Calculated properties

When Ti<sub>4</sub>Fe<sub>8</sub>SnC<sub>3</sub> in Pm-3m, No. 221 is calculated with DFT (LDA), the density of states within about 0.4 eV of the Fermi energy is 0.399 states/eV per atom and the frequency of the highest optical mode at Γ in the computed cell is 406.6 1/cm.
We ran DFT (LDA) on a manganese-on-titanium substitution in TiTaW<sub>2</sub>Mo<sub>4</sub> in R-3m, No. 166 (1/4 substitution) (remark: doubtful: the k-mesh, or the interpolation on it, may be too coarse) and found that its density of states within about 0.4 eV of the Fermi energy is 0.599 states/eV per atom.
When Si<sub>4</sub>GeC<sub>3</sub> in P-43m, No. 215 is calculated with DFT (r2SCAN) (remark: doubtful), the density of states within about 0.4 eV of the Fermi energy is 0.075 states/eV per atom.
When a lead-on-arsenic substitution in BaMn<sub>2</sub>As<sub>2</sub> in I4/mmm, No. 139 (1/10 substitution) is calculated with DFT (PBE) (remark: not the ground state), the density of states within about 0.4 eV of the Fermi energy is 0.750 states/eV per atom, the degree of spin polarisation around E<sub>F</sub> is -18.46 %, the total spin magnetic moment of the cell is 20.66 Bohr magnetons and the highest spin magnetic moment among all atomic sites is 2.325 Bohr magnetons.
We ran r2SCAN+SOC on ordered Hf<sub>0.2</sub>Zr<sub>0.6</sub>Ti<sub>0.2</sub>N in R3m, No. 160 and found that its density of states within about 0.4 eV of the Fermi energy is 0.332 states/eV per atom.
We ran DFT (PBE) on Mo<sub>3</sub>CrN<sub>4</sub> in P-3m1, No. 164 (remark: doubtful) and found that its density of states within about 0.4 eV of the Fermi energy is 0.527 states/eV per atom.
We ran GFN1-xTB (tight binding) on ordered Si<sub>0.5</sub>Ge<sub>2.5</sub>C in P-42m, No. 111 and found that its density of states within about 0.4 eV of the Fermi energy is 0.101 states/eV per atom, its Hill shear modulus is 45.91 GPa, its polycrystalline Young's modulus (Hill) is 118.9 GPa, its enthalpy of mixing ΔH<sub>mix</sub> from the P-43m end members Si<sub>3</sub>Ge<sub>5</sub> and Ge<sub>5</sub>C<sub>3</sub> is 128.5 meV per atom, its polycrystalline Poisson's ratio ν (Hill average) is 0.295 and its calculated Vickers hardness (empirical relation) is 6.932 GPa.
We ran optB88-vdW on a neutral tungsten vacancy in ordered Hf<sub>0.5</sub>Zr<sub>0.5</sub>W<sub>2</sub> in F-43m, No. 216 (24-atom supercell) and found that its density of states within about 0.4 eV of the Fermi energy is 0.751 states/eV per atom.
When Pt substituting for Cu (site 3 of 4) in Ag3Cu4Al3 in P3m1 (6.25% Pt) is calculated with DFT (r2SCAN) (remark: doubtful: the k-mesh, or the interpolation on it, may be too coarse), the density of states within about 0.4 eV of the Fermi energy is 0.225 states/eV per atom.
When a neutral O interstitial in NaAlSi in P4/nmm (24-atom cell) is calculated with rSCAN, the density of states within about 0.4 eV of the Fermi energy is 0.130 states/eV per atom.
When Mo<sub>3</sub>Ir in Pm-3n, No. 223 is calculated with MS2, the density of states within about 0.4 eV of the Fermi energy is 1.110 states/eV per atom.
We ran DFT (r2SCAN) on Co3Ni2Si10 in C2/m and found that its density of states within about 0.4 eV of the Fermi energy is 0.197 states/eV per atom.
We ran PBE+D3(BJ) on a neutral Cu-on-Sb antisite (4-fold site) in SrCu2Sb2 in P4/nmm (30-atom cell) and found that its density of states within about 0.4 eV of the Fermi energy is 0.278 states/eV per atom.
We ran SCAN on a neutral N vacancy (next to 4 Hf and 2 Ti) in TiHfCN in I-4m2 (32-atom cell) and found that its density of states within about 0.4 eV of the Fermi energy is 0.292 states/eV per atom.
When Pd<sub>6</sub>GeSi<sub>2</sub> in P31m, No. 157 is calculated with DFT (PBEsol), the density of states within about 0.4 eV of the Fermi energy is 0.216 states/eV per atom.
When a germanium-on-silicon substitution (site 1 of 3) in ordered Hf<sub>0.25</sub>Ti<sub>0.75</sub>Si<sub>2</sub> in C222, No. 21 (1/16 substitution) is calculated with PW91, the density of states within about 0.4 eV of the Fermi energy is 0.344 states/eV per atom.